| Crystal | Space group | System | Theory | Remark | Result |
|---|---|---|---|---|---|
| RhAsP(100) | P21/c | 10.9 Å film | r2SCAN meta-GGA | - | surface energy γ 1.10 J/m² |
| Fe5Sb4(110) | I4/m | 6.5 Å film | r2SCAN meta-GGA | - | density of states N(E) averaged over approximately EF ± 0.2 eV 0.494 states/eV per atom; spin polarisation in the vicinity of the Fermi level -14.20 %; largest atomic spin magnetic moment 2.683 μ_B |
| Zr12AgAl3 | P4/mmm | neutral Zr vacancy (V_Zr) (site 2 of 5), 32-atom cell, from the pure elements | PET-OMat-S (machine-learned potential) | - | defect formation energy 2.06 eV |
| PdIn2(111) | Fm-3m | 7.3 Å film | TM | doubtful | work function φ 4.14 eV |
| HgTeSe2 | C2/m | - | r2SCAN+D3(BJ) | - | computed band gap Eg 0.59 eV |
| TeSeO4 | Ima2 | - | r2SCAN meta-GGA | - | onset of the high-absorption region (α ≥ 10/μm) 3.480 eV; reflectivity at 589 nm 14.94 %; real part of the complex refractive index at 589 nm 2.260; extinction coefficient at 589 nm 0.000; real part of the complex refractive index at 193 nm 2.033; extinction coefficient at 193 nm 1.081 |
| VMo8 | I4/mmm | - | GGA-PBEsol | without LO-TO splitting | highest optical phonon frequency at Γ 284 1/cm |
| VNi2Zn | P4/mmm | (110) surface, 7.2 Å film | GGA-PBEsol | - | density of states N(E) averaged over approximately EF ± 0.2 eV 0.989 states/eV per atom |